Simulation summary

tetragonal SrNi2Ga2 (I4/mmm, tetragonal) / optB88-vdW (remark: doubtful: it includes the strain energy of another functional's geometry) / formation energy from the elements -0.44 eV per atom
monoclinic Zr2TaTe6 (C2/m, monoclinic) / r²SCAN+rVV10 / formation energy from the elements -0.82 eV per atom
monoclinic Ba2Bi2O7 (C2/m, monoclinic) / revTPSS (remark: doubtful: it includes the strain energy of another functional's geometry) / formation energy from the elements -1.53 eV per atom
In2Sc3AlN6 (Pm) / HSE06 (remark: doubtful: it includes the strain energy of another functional's geometry) / formation energy from the elements -1.12 eV per atom
trigonal WVSSe3 (P3m1, trigonal) / SevenNet-l3i5 (machine-learned potential) (remark: doubtful: it includes the strain energy of another functional's geometry) / formation energy from the elements -0.56 eV per atom
monoclinic NaSbTe2 (C2/c, monoclinic) / PBEsol / formation energy from the elements -0.42 eV per atom
TlPS3 (Immm) / PBEsol / formation energy from the elements -0.33 eV per atom
trigonal Zn3Bi2 (P-3m1, trigonal) / HSE06 (remark: doubtful: it includes the strain energy of another functional's geometry) / formation energy from the elements 0.13 eV per atom
TaP (Fm-3m) / mBEEF / formation energy from the elements -0.30 eV per atom
orthorhombic Co5Ni3Ru2 (Amm2, orthorhombic) / HSE06 (remark: doubtful: it includes the strain energy of another functional's geometry) / formation energy from the elements 0.08 eV per atom
tetragonal In3P2As (I4/mmm, tetragonal) / PBEsol / formation energy from the elements -0.04 eV per atom
tetragonal SrLuFe2O5 (P4/mmm, tetragonal) / PBEsol / formation energy from the elements -2.24 eV per atom